DFT results

Formula  Space group  Theory  Result
rhombohedral CdGe<sub>3</sub>Br<sub>8</sub>  R-3m, #166  r²SCAN+rVV10 shifted to the HSE06 gap  threshold energy for direct absorption of 1 per micrometer 3.41 eV; theoretical excess of the optical onset over the energy gap 0.19 eV; threshold energy for direct absorption of 10 per micrometer 3.77 eV; direct absorption coefficient at 589 nm 0.00 per μm; ideal solar cell efficiency η (thickness L = 0.5 μm, direct absorption) 1.6 %
Mg6Pt5Zn  P2/m  r2SCAN  product of resistivity and electron mean free path along the least favourable axis 21.8 ×10⁻¹⁶ Ω m²